- trigonal Hf-Zr-Zn compound HfZr3Zn8 (space group P3m1): DFT (r2SCAN) sizes of spin moments (with spin-orbit coupling, Hf) 0.61 μB, sizes of spin moments (with spin-orbit coupling, Zr) 0.74 μB, net spin moment (with spin-orbit coupling) 4.61 μB per formula unit
- rhombohedral Hf-Ti-Mn compound HfTiMn4 (space group R3m): DFT (r2SCAN) states at Fermi level with spin-orbit coupling 0.63 per eV per atom, cohesive energy with spin-orbit coupling 4.06 eV/atom
- orthorhombic Dy2CuGe6 (dysprosium copper germanide) (space group Amm2): DFT (r2SCAN) interband ε2 (3 eV) 16, interband ε2 (5 eV) 8.6
- orthorhombic Sr-Cu-In compound Sr12Cu5In (space group Immm): DFT (r2SCAN) states at the Fermi level per eV per atom of its element (Sr 4d) 0.66, states at the Fermi level per eV per atom of its element (Cu 3d) 0.035, states at the Fermi level per eV per atom of its element (In 5s) 0.004, states at the Fermi level per eV per atom of its element (In 5p) 1.15
- K2Sm2IrO7 (space group R-3c): DFT (r2SCAN) field gradient Vzz (K) -3.59 ×10²¹ V/m², field gradient's asymmetry (K) 0.00, quadrupole coupling size (K) 5.24 MHz, highest NQR line (K) 2.62 MHz
- trigonal TlScGeI6 (space group P312): r2SCAN+rVV10 field gradient Vzz (Tl) -1.44 ×10²¹ V/m², field gradient's asymmetry (Tl) 0.00, field gradient Vzz (Sc) -0.171 ×10²¹ V/m², field gradient's asymmetry (Sc) 0.00, quadrupole coupling size (Sc) 0.912 MHz, highest NQR line (Sc) 0.195 MHz
- triclinic C11H11Br2NO5 (space group P-1): r2SCAN+rVV10 volume 11 Å³/atom
- Na3Ba3As2P (space group P-62m): hybrid DFT (HSE06) calculated least direct gap 1.42 eV, calculated band gap with spin-orbit coupling 1.40 eV
- monoclinic HfI2Cl2 (space group P2/c): r2SCAN+rVV10 mean Bader basin volume (Hf) 12.8 Å³, mean Bader basin volume (I) 50.0 Å³, mean Bader basin volume (Cl) 29.5 Å³
- orthorhombic Sr2Ca2Cu3GaO9 (space group Ima2): hybrid DFT (HSE06) sizes of the largest moments within atomic spheres (Cu) 0.63 μB
- orthorhombic GaSeCl (space group Pmn2_1): r2SCAN+rVV10 band centre from the valence band top (filled shells, Cl 3p) -1.63 eV
- monoclinic Pd-Au-In compound PdAu6In2 (space group C2/m): DFT (r2SCAN) nearest neighbours (Pd–In) 2.83 Å, nearest neighbours (Au–Au) 2.85 Å